compound & system & functional & first adiabatic ionization energy [eV] & adiabatic electron affinity EA_ad [eV] \\
\hline
gaseous CHF2 & name: difluoromethyl radical & CCSD(T)//ωB97X-D3(BJ) & 8.67 & 0.71 \\